We ran HSE on MnRuCoGa (F-43m) and found that its density of states within about 0.2 eV of the Fermi level is 0.415 states/eV per atom, its spin polarisation near the Fermi level is -71.98 % and its largest spin moment on one atom is 3.776 μB.
When a (11-20)-oriented CrMoTa2N4 surface (P-6m2) (5.7 Å slab) is calculated with HSE12s, the net magnetic moment is 0.49 μB per atom.
We ran r²SCAN on a (10-10)-oriented AgPt3Ca4 surface (R-3m) (4.3 Å slab) and found that its density of states within about 0.2 eV of the Fermi level is 0.408 states/eV per atom.
We ran r²SCAN on the (110) surface of Fe2NiGa (F-43m) (6.0 Å film) and found that its mean distance to the nearest neighbour is 2.435 Å, its distance between the film's outermost nuclei is 4.326 Å and its shortest distance between two atoms is 2.398 Å.
When a (001)-cut slab of Pd4W (approx. thickness 8 Å, Ni instead of the outermost Pd) is calculated with LDA, the work function is 4.99 eV.
When a (10-10)-oriented In5Sr surface (P6/mmm) (9.0 Å slab) is calculated with GGA-PBEsol, the density of states within about 0.2 eV of the Fermi level is 0.515 states/eV per atom.
When a (11-20)-oriented ordered Hg0.2Zn0.8S0.2Te0.8 surface (R3m) (6.4 Å slab) is calculated with HSE, the mean distance to the nearest neighbour is 2.539 Å, the distance between the film's outermost nuclei is 5.085 Å and the shortest distance between two atoms is 2.274 Å.
We ran HSE12s on a (110)-cut slab of NbTi (approx. thickness 10 Å, Ga instead of the outermost Nb) and found that its theoretical band gap is 0.00 eV.
When a (001)-oriented Al3Ir surface (Cmcm) (8.4 Å slab) is calculated with GGA-PBEsol, the density of states within about 0.2 eV of the Fermi level is 0.421 states/eV per atom.
We ran LDA (VWN) on a (110)-oriented Ga2CuRu surface (P4/mmm) (6.6 Å slab) (remark: doubtful: it includes the strain energy of another functional's geometry) and found that its surface energy is 1.46 J/m².
We ran r²SCAN on the (100) surface of Mg2ZnO3 (Cmc21) (4.9 Å film) and found that its surface energy is 1.58 J/m².
When NbMoWC3 (Pm) is calculated with r²SCAN, the bulk modulus is 343 GPa.